Computed values

compound	space group	theory	remark	formation enthalpy [eV atom⁻¹]
rhombohedral niobium tungsten carbide Nb₂WC₂	R3m	rVV10	doubtful: it includes the strain energy of another functional's geometry	-0.36
monoclinic AlB₃As₄	Cm	optB86b-vdW	doubtful: it includes the strain energy of another functional's geometry	0.03
monoclinic intermetallic Ta₂NbOs₃Rh₆	C2/m	optPBE-vdW	-	-0.41
rhombohedral magnesium chromium chloride MgCrCl₆	R-3	MACE-MPA-0 (machine-learned potential)	-	-1.28
monoclinic In₄Al₂NSb₅	Pm	rev-vdW-DF2	-	0.01
W3MoSe2Te6	P3m1	DFT (LDA)	doubtful: it includes the strain energy of another functional's geometry	-0.25
orthorhombic tin platinum oxide SnPtO₄	Cmmm	DFT-r2SCAN	-	-1.24
Co2Zn2Ge	P-3m1	TM	-	-0.08
GaIn4As3N2	Imm2	DFT-PBEsol	-	-0.06
LiAgSe	P63/mmc	r2SCAN+D3(BJ)	doubtful: it includes the strain energy of another functional's geometry	-0.63
NiAgIn4	P4/mmm	SevenNet-l3i5 (machine-learned potential)	-	-0.10
tetragonal intermetallic YPd₆Zn	P4/mmm	optB88-vdW	doubtful: it includes the strain energy of another functional's geometry	-0.58
tetragonal calcium platinum hydride Ca₂PtH₄	I4/mmm	DFT (LDA)	-	-0.76
trigonal intermetallic BaScHg₂Al₂	P-3m1	BEEF-vdW	-	-0.25
tetragonal intermetallic NiAg₄Al₅	P4/mmm	DFT-PBEsol	-	-0.17
tetragonal Sr₂Fe₂OS₂H₂	I4/mmm	DFT-HSE06	-	-1.27
BaCuGe3	I4mm	DFT-PBEsol	-	-0.42
trigonal zirconium vanadium indium carbide ZrVInC	P-3m1	r2SCAN+D3(BJ)	-	-0.60
rhombohedral ordered Sn₀.₄Ge₀.₆Se₀.₂Te₀.₈	R3m	rev-vdW-DF2	-	-0.24
tetragonal CsZn₄P₂As	P4/mmm	DFT (LDA)	doubtful: it includes the strain energy of another functional's geometry	-0.28
Sr2AgCd	Amm2	DFT-r2SCAN	-	-0.30
trigonal ordered Ba₀.₅Ca₀.₅ZnIn	P-3m1	BEEF-vdW	-	-0.38
trigonal rubidium gold selenide RbAu₃Se₂	P-3m1	DFT-HSE06	-	-0.53
monoclinic LiH₃S₂	C2/m	DFT-r2SCAN	doubtful: it includes the strain energy of another functional's geometry	-0.50
hexagonal Sc3In	P63/mmc	DFT-r2SCAN	-	-0.36
tetragonal intermetallic Sc₃AgGa₂	P4/mmm	r2SCAN+D3(BJ)	-	-0.56
tetragonal intermetallic WPd₂	I4/mmm	optB88-vdW	doubtful: it includes the strain energy of another functional's geometry	0.08
tetragonal Ba₂SeH₂	I4/mmm	DFT (LDA)	-	-1.20
tetragonal intermetallic NbTi₂Ru	P4/mmm	TM	-	-0.36
tetragonal cadmium calcium telluride CdCaTe₂	P4/mmm	PET-OMAD-S (machine-learned potential)	-	-0.92
BaMgGa3	I-4m2	DFT-r2SCAN	-	-0.45
trigonal zirconium platinum selenide ZrPt₂Se₆	P-3m1	r2SCAN+D3(BJ)	-	-0.82